Q: What does rev-vdW-DF2 give for the reaction 3 Hf(N(CH3)2)3Cp(g) + 4 NH3(g) → Hf3N4(s) + 3 CpH(g) + 9/2 C2H4(g) + 9 HCN(g) + 18 H2(g) (remark: this method missed its lab check, putting depositions too far uphill)?
A: The ΔE_elec of reaction is 21.57 eV, the ΔG at 200 °C with each gas at 1 bar is -1.00 eV, the ΔG at 300 °C with each gas at 1 bar is -4.70 eV and the ΔG at 400 °C with each gas at 1 bar is -8.42 eV.

Task: estimate the r²SCAN+rVV10//rev-vdW-DF2 result for the reaction Cu(hfac)(cod)(g) + Zn(C2H5)2(g) → Cu(s) + Zn(C2H5)(hfac)(g) + cod(g) + 1/2 C2H4(g) + 1/2 C2H6(g) (cod: 1,5-cyclooctadiene, hfac: hexafluoroacetylacetonate) (remark: this method missed its lab check, putting depositions too far uphill).
Answer: ΔE_elec of reaction -0.76 eV, ΔG at 200 °C with each gas at 1 bar -1.54 eV, ΔG at 300 °C with each gas at 1 bar -1.70 eV and ΔG at 400 °C with each gas at 1 bar -1.85 eV

Task: estimate the optB88-vdW//rev-vdW-DF2 result for the reaction WH2Cp2(g) + 13 O2(g) → W(s) + 10 CO2(g) + 6 H2O(g) (remark: this method missed its lab check, putting depositions too far uphill).
Answer: ΔE_elec of reaction -55.44 eV, ΔG at 200 °C with each gas at 1 bar -56.08 eV, ΔG at 300 °C with each gas at 1 bar -56.32 eV and ΔG at 400 °C with each gas at 1 bar -56.57 eV

Task: estimate the RPBE//rev-vdW-DF2 result for the reaction 1/2 [RhCl(CO)2]2(g) + 1/12 B2H6(g) → Rh(s) + 1/6 BCl3(g) + 2 CO(g) + 1/2 HCl(g) (remark: this method missed its lab check, putting depositions too far uphill).
Answer: ΔE_elec of reaction 1.51 eV, ΔG at 200 °C with each gas at 1 bar -0.01 eV, ΔG at 300 °C with each gas at 1 bar -0.29 eV and ΔG at 400 °C with each gas at 1 bar -0.57 eV

Task: estimate the rev-vdW-DF2 result for the reaction 3 Cu(s) + Al(CH3)3(g) → Cu3Al(s) + 3/4 C(s) + 9/4 CH4(g) (remark: this method missed its lab check, putting depositions too far uphill).
Answer: ΔE_elec of reaction -2.03 eV, ΔG at 200 °C with each gas at 1 bar -2.38 eV, ΔG at 300 °C with each gas at 1 bar -2.45 eV and ΔG at 400 °C with each gas at 1 bar -2.52 eV

Task: estimate the rev-vdW-DF2 result for the reaction Ni(EtCp)2(g) + 4 SiH2I2(g) → NiSi2(s) + 2 cyclo[C(CHCH3)CHCHCHCH](g) + 2 SiI4(g) + 5 H2(g) (remark: this method missed its lab check, putting depositions too far uphill).
Answer: ΔE_elec of reaction 0.01 eV, ΔG at 200 °C with each gas at 1 bar -2.40 eV, ΔG at 300 °C with each gas at 1 bar -2.81 eV and ΔG at 400 °C with each gas at 1 bar -3.24 eV

Task: estimate the r²SCAN+rVV10//rev-vdW-DF2 result for the reaction Ni(Me-amd)2(g) + 4 NH3(g) → Ni(s) + 8 HCN(g) + 11 H2(g) (Me-amd: N,N'-dimethylacetamidinate) (remark: this method missed its lab check, putting depositions too far uphill).
Answer: ΔE_elec of reaction 16.99 eV, ΔG at 200 °C with each gas at 1 bar 5.21 eV, ΔG at 300 °C with each gas at 1 bar 3.33 eV and ΔG at 400 °C with each gas at 1 bar 1.42 eV

Task: estimate the RPBE//rev-vdW-DF2 result for the reaction MoCp(CO)2(NO)(g) + 11/16 CH3CH2OH(g) → Mo(s) + 7/8 CpH(g) + 1/8 CH2CHCCH(g) + 11/16 CH3CHO(g) + 3/2 CO2(g) + 5/8 HCN(g) + 3/16 N2(g) (remark: this method missed its lab check, putting depositions too far uphill).
Answer: ΔE_elec of reaction -0.05 eV, ΔG at 200 °C with each gas at 1 bar -1.75 eV, ΔG at 300 °C with each gas at 1 bar -2.07 eV and ΔG at 400 °C with each gas at 1 bar -2.39 eV

Task: estimate the RPBE//rev-vdW-DF2 result for the reaction Co(iPr-amd)2(g) + 24 N2O(g) → Co(s) + 12 CO2(g) + 4 HCN(g) + 15 H2(g) + 24 N2(g) (iPr-amd: N,N'-diisopropylacetamidinate) (remark: this method missed its lab check, putting depositions too far uphill).
Answer: ΔE_elec of reaction -47.54 eV, ΔG at 200 °C with each gas at 1 bar -71.89 eV, ΔG at 300 °C with each gas at 1 bar -76.05 eV and ΔG at 400 °C with each gas at 1 bar -80.29 eV

Q: What does optB88-vdW//rev-vdW-DF2 give for the reaction 5 Ta(N(CH3)2)5(g) + 6 NH3(g) → Ta5N6(s) + 25 HCN(g) + 43/2 H2(g) + 25 CH4(g) (remark: this method missed its lab check, putting depositions too far uphill)?
A: The ΔE_elec of reaction is 27.62 eV, the ΔG at 200 °C with each gas at 1 bar is -21.66 eV, the ΔG at 300 °C with each gas at 1 bar is -30.20 eV and the ΔG at 400 °C with each gas at 1 bar is -38.74 eV.

Q: What does RPBE//rev-vdW-DF2 give for the reaction 1/2 [ScCl3]2(g) + 5/4 Si2H6(g) → ScSi(s) + 3/2 SiCl2(g) + 15/4 H2(g) (remark: this method missed its lab check, putting depositions too far uphill)?
A: The ΔE_elec of reaction is 3.29 eV, the ΔG at 200 °C with each gas at 1 bar is 1.20 eV, the ΔG at 300 °C with each gas at 1 bar is 0.81 eV and the ΔG at 400 °C with each gas at 1 bar is 0.42 eV.

Q: What does optB88-vdW//rev-vdW-DF2 give for the reaction Ru(Me-amd)2(CO)2(g) + chd(g) → Ru(s) + cyclo[CH2CH2CH2CH2CHCH](g) + 2 CH3NC(CH3)NCH2(g) + 2 CO(g) (Me-amd: N,N'-dimethylacetamidinate, chd: 1,3-cyclohexadiene) (remark: this method missed its lab check, putting depositions too far uphill)?
A: The ΔE_elec of reaction is 3.35 eV, the ΔG at 200 °C with each gas at 1 bar is 0.98 eV, the ΔG at 300 °C with each gas at 1 bar is 0.54 eV and the ΔG at 400 °C with each gas at 1 bar is 0.10 eV.